crystal; symmetry; case; method; remark; result
monoclinic HfO2; P21/c, #14; C on the O site next to C on the O site (C_O–C_O), global-minimum configuration found for each charge state; hybrid DFT (HSE06); not checked against measurements; "change in charged-state formation energy at E_F = VBM, q = +2, hydrostatic ΔV/V = -1.5% 52 meV; change in charged-state formation energy at E_F = VBM, q = +2, hydrostatic ΔV/V = +1.5% -89 meV; formation enthalpy change of the defect in charge state +2 with -2% equibiaxial strain in the (001) plane, Fermi energy at the valence-band edge 70 meV; formation enthalpy change of the defect in charge state +2 with +2% equibiaxial strain in the (001) plane, Fermi energy at the valence-band edge -205 meV; strain-induced shift in formation energy for charge state q = +2 with E_F at the valence band maximum, uniaxial stress along [100], ε = -1% 7 meV; strain-induced shift in formation energy for charge state q = +2 with E_F at the valence band maximum, uniaxial stress along [100], ε = +1% -19 meV"
reaction GaF2(NH2)⁺(g) → GaF2⁺(g) + NH2(g); -; -; ωB97M-V//ωB97X-D3(BJ); not checked against measurements; ΔE_diss(0 K) 2.64 eV
Pca21-phase ZrO2 with scandium on 6.25% of its cation sites, 1.56% of its O sites vacant to compensate and a further 1.56% vacant without compensation; -; 0 GPa, one Zr30Sc2O62 quasirandom supercell, spatially uniform +P to −P switching, cross-plane oxygen motion through Pbcm; HSE06 on r²SCAN+rVV10 geometries; -; computed E_gap (at the transition state) 1.9 eV
fluorinated anatase TiO2(101), with 5.2 terminal F and 5.2 bridging F per nm²; -; etch step *TiF2 + HF(g) → *TiF2-F + H (on 1 F) (HF splitting its H-F bond), 1.16 nm² cell; rev-vdW-DF2//r²SCAN+rVV10; "not checked against measurements; other bonds change too; the product isn't quite the equation's"; reverse activation barrier 0.69 eV
conversion of MoF2* and H* into MoF* and HF* over the silicon-terminated (10-11) facet of hexagonal MoSi2; -; -; harmonic transition-state theory on r²SCAN+rVV10//rev-vdW-DF2; "the same calculation in rev-vdW-DF2 missed its lab check on barriers; the saddle is only one stage's, and another may be higher; DFT didn't follow the whole path"; "log10 of the forward rate constant in s⁻¹ at 200 °C, per site at unit coverages -1.0; log10 of the forward rate constant in s⁻¹ at 300 °C, per site at unit coverages 1.7; log10 of the forward rate constant in s⁻¹ at 400 °C, per site at unit coverages 3.6; lg(k_rev/s⁻¹) at 300 °C, site-normalised, unit coverages 9.1"
diamond (C); -; Au interstitial (Au_i); DFT (r2SCAN); "the spin is unsure; a lower state may be missing; the guest may have taken a host atom's site"; "unpaired-electron count n_unp at a net charge of +2 1; m_loc(Au), q = +2, PAW-sphere projection 0.19 Bohr magnetons"
3C-SiC; F-43m, #216; N interstitial (N_i); hybrid DFT (HSE06); "a lower state may be missing; a charge may not be stable; this method missed its lab check"; minimum stable charge q_min -1 e
otherwise H-covered Si(001)-2×1; -; band of the scissor of BH2 bonded to Ge and Si (one mode per cell) at the reacting site after the step B2H6(g) → BH3* + BH3(g) (at the two atoms of one dimer (bare Si and bare Ge)), 2.4 nm² cell; DFT-PBEsol; the product may have lower forms; harmonic frequency ω 1011 cm^-1
rhombohedral YOF; R-3m; interstitial Zn; r²SCAN with HSE06 band edges; "a lower state may be missing; such peaks were too low in GaN"; PL band maximum ħω_max for radiative capture of a VBM hole in charge state 0 2.78 eV
one adsorbed H atom on an Rh(111) substrate; -; -; r²SCAN+rVV10; "this method missed its lab check on barriers; the slab's magnetism may be an artefact"; E_d (hopping, easiest direction) 0.114 eV
gas-phase DEA pathway from HfF3(NH2) to the fragment anion NH2⁻ and its neutral counterpart HfF3; -; -; r²SCAN-D4//ωB97X-D3(BJ); not checked against measurements; thermodynamic energy threshold E_thr at 0 K 3.93 eV
gas-phase bond cleavage in BeBr2⁻ yielding BeBr + Br⁻; -; -; ωB97M-V//ωB97X-D3(BJ); not checked against measurements; ΔE_diss(0 K) 1.98 eV
electron-attachment-induced fragmentation of gaseous Cr(PF3) into PF3⁻ and a neutral chromium atom; -; -; ωB97M-V//ωB97X-D3(BJ); not checked against measurements; thermodynamic energy threshold E_thr at 0 K 0.34 eV
tetragonal (P42/nmc) Hf0.5Zr0.5O2 with C on 3.12% of the cation sites; -; stress-free, one quasi-random Zr16Hf15CO64 cell; hybrid DFT (HSE06); "not checked against measurements; the tetragonal cell is distorted, and is tetragonal only on average"; computed E_gap (counting any defect levels) 5.8 eV
Al2Cu; I4/mcm, #140; P diffusing interstitially, parallel to [001], where diffusion is fastest; RPBE + harmonic transition-state theory on rescaled r²SCAN geometries and vibrations; "not checked against measurements; most of the impurity would be trapped at vacancies, so a measured diffusivity would be lower"; "log₁₀[D(100 °C)/(m² s⁻¹)] -11.4; log₁₀[D(400 °C)/(m² s⁻¹)] -9.3; log₁₀[D(800 °C)/(m² s⁻¹)] -8.4; apparent activation energy of the diffusion coefficient at 400 °C 0.34 eV; log10 of the diffusion pre-exponential factor D_0 (m²/s) at 400 °C -6.8"
rock salt Al0.67Sc0.33N with O on 12.5% of the anion sites and compensating vacancies on 4.17% of the cation sites; -; stress-free, one quasi-random Al30Sc16N42O6 cell; DFT (LDA); the same calculation in HSE06 missed its lab check; computed E_gap (counting any defect levels) 1.4 eV